Simulation summary

With r2SCAN, we obtain for the (100) surface of Nb3Rh (space group P4/mmm) a surface energy per unit area of 2.13 J/m^2.
With r2SCAN+rVV10, we obtain for a (110) slab of cubic RhPtAs (space group Fm-3m) a surface energy per unit area of 1.33 J/m^2.
Calculations on a (001) slab of tetragonal Ni<sub>2</sub>Cu<sub>10</sub>AgAu<sub>11</sub> (space group P4/mmm) (NSP calculation) with r2SCAN yield a surface energy per unit area of 0.93 J/m^2.
Calculations on a (100) slab of tetragonal perovskite SrHfO<sub>3</sub> with r2SCAN yield a surface energy per unit area of 1.38 J/m^2.
Calculations on the (10-10) surface of Cu14In6Ga7IrO28 (space group P-3) with r2SCAN yield a surface energy per unit area of 0.79 J/m^2.
Calculations on a (001) slab of tetragonal BaLa<sub>3</sub>Sc<sub>2</sub>Mg<sub>2</sub>Ge<sub>4</sub>H<sub>3</sub> (space group P4/nmm) with r2SCAN yield a surface energy per unit area of 0.20 J/m^2.
Calculations on a (0001) slab of rhombohedral CsAc<sub>3</sub>Sb<sub>2</sub>S<sub>2</sub> (space group R-3m) with r2SCAN+rVV10 (remark: may be polar) yield a surface energy per unit area of 0.75 J/m^2.
Calculations on a (201) slab of monoclinic TbS<sub>2</sub> (space group P2<sub>1</sub>/c) with r2SCAN yield a surface energy per unit area of 0.75 J/m^2.
With r2SCAN, we obtain for a (105) slab of tetragonal Mg<sub>2</sub>CoGa<sub>2</sub> (space group I4/mmm) a surface energy per unit area of 0.83 J/m^2.
Calculations on a (10-12) slab of hexagonal BaCuSb (space group P6<sub>3</sub>/mmc) with r2SCAN yield a surface energy per unit area of 0.63 J/m^2.
With r2SCAN, we obtain for a (10-13) slab of hexagonal TiW<sub>4</sub>C<sub>5</sub> (space group P6<sub>3</sub>/mmc) a surface energy per unit area of 3.90 J/m^2.
Calculations on the (110) surface of MgPt3 (space group I4/mmm) with r2SCAN+rVV10 yield a surface energy per unit area of 2.18 J/m^2.
Calculations on the (103) surface of CdInCl3 (space group Pnma) with r2SCAN+rVV10 yield a surface energy per unit area of 0.24 J/m^2.
With r2SCAN, we obtain for the (10-1) surface of Y2SiO5 (space group P21/c) a surface energy per unit area of 0.88 J/m^2.
Calculations on a (051) slab of monoclinic Cu<sub>2</sub>HgZn<sub>5</sub>Al<sub>2</sub>Te<sub>10</sub> (space group C2) with r2SCAN+rVV10 yield a surface energy per unit area of 0.49 J/m^2.
Calculations on the (112) surface of YRhO3 (space group Pnma) with r2SCAN yield a surface energy per unit area of 1.79 J/m^2.